First-principles data

Y9ZrIn6 intermetallic (space group P1), intermediate defect pair; r²SCAN; shortest distance between the two Zr atoms: 3.694 Å
Li2InSbSe4 (space group I-4m2); r²SCAN (remark: doubtful: it includes the strain energy of another functional's geometry); energy of mixing from LiInSe2 and LiSbSe2 in the I41/amd structure: 4.809 meV/atom
La2Pd3InSi4 (lanthanum palladium indium silicide) (space group P-4m2), neutral missing Si atom (site 3 of 3), supercell size: 30 atoms; r2SCAN+SOC; density of states within about 0.4 eV of the Fermi level: 0.369 states/eV per atom
Ti3Pt5 intermetallic (space group P4/mmm), (110)-oriented surface, 11.7 Å thick; GGA-PBEsol; work function: 4.68 eV
RaHN (space group I4mm), C substituting for N, 1 in 8; HSE; calculated gap between filled and empty levels: 0.000 eV; net spin moment of the cell: 1 μB; largest spin moment on one atom: 0.403 μB
Hg6TeSSe4 (space group Cm); Stillinger-Weber (force field); volume: 28.5 Å³ per atom
Cd4SnS3Te2 (space group Cm), neutral missing Te atom (next to 3 Cd and 3 Sn), 30-atom host supercell, chemical potentials taken from the elemental phases; HSE (remark: doubtful: it includes the strain energy of another functional's geometry); formation energy: 1.35 eV
Ni6Zn2N (nickel zinc nitride) (space group Fm-3m); r²SCAN; lattice constant a: 7.231 Å; density: 8.730 g/cm³; mean distance to the nearest neighbour: 2.007 Å; shortest distance between two atoms: 1.850 Å
HfTaS2Se2 (space group P3m1), neutral Se-on-S antisite defect (next to 3 Ta), supercell size: 24 atoms; mBEEF; density of states within about 0.4 eV of the Fermi level: 0.329 states/eV per atom
LiSc2RuO6 (space group P21/c), Ti substituting for Sc, 1 in 8; HSEsol (remark: not the ground state; doubtful); calculated widest gap near the Fermi level: 1.101 eV
LaAg3Sb2 (lanthanum silver antimonide) (space group P-3m1); HSE; calculated band gap: 0.15 eV
Mg3VO4 (magnesium vanadium oxide) (space group Pm-3m), neutral vanadium-on-Mg antisite defect, supercell size: 32 atoms; PBEsol+DMFT; largest lasting moment of a d shell in the paramagnet: 2.909 μB; largest instantaneous moment of a d shell: 2.987 μB